DFT results

crystal  space group  system  functional  remark  result
a-SiO2 (4.1 Si-CH3/nm²)  -  intact adsorbed Hf(MeCp)2Me(OMe), adsorbed at an areal density of 0.69/nm²  r2SCAN on r2SCAN+rVV10 geometries  one small patch, and a learned potential made the glass  vacuum level (VL) shift due to the adsorbate, referenced to the adsorbate-free surface 0.37 eV
N on O's site in amorphous InGaZnO4 (cooled at 3 K/ps)  -  at an O site originally bonded to Ga at 1.87 Å, Zn at 2.06 Å, In at 2.12 Å  HISS  a learned potential made the glass; not checked against measurements, and a related check on crystals missed; a single hole may be bound too weakly; one site in one model  effective U of the defect 0.00 eV
monoclinic HfO2  P21/c  Ir on Hf's site  DD-RSH-CAM  -  photoluminescence linewidth at 300 K for recombination of a conduction-band electron with the defect in charge state 0 0.66 eV
bare (0001)-oriented ruthenium surface  -  N atom (bonded to 2 C, and to Ru of the surface) of intact adsorbed imidazole, adsorbed at an areal density of 0.99/nm²  RPBE ΔSCF on r2SCAN+rVV10 geometries  its lab check passed, but had no case like this  binding energy E_b of the nitrogen 1s level with respect to the Fermi energy after calibration to one experimental line 398.12 eV